Computed values

crystal  system  functional  remark  local s spin magnetization inside the PAW sphere [electrons]  p-orbital spin population in the atom's PAW sphere [electrons]  atomic d spin population ρ_d within the PAW radius [electrons]
amorphous InGaZnO4  In atom (neighbours O at 2.04, 2.04, 2.12 and 2.13 Å; nearest metal Zn at 3.08 Å; 2.44 Å from the defect) at an O vacancy (charge +1; the missing O was bonded to 2 In, 1 Ga and 1 Zn; nearest metals Zn at 2.2 Å, In at 2.2 Å, In at 2.4 Å, Ga at 2.8 Å and Zn at 3.2 Å)  HSE06 on r²SCAN geometries  a learned potential made the glass; it may ionize in a larger cell; this form is never the stable one in HSE06  0.012  0.007  0.004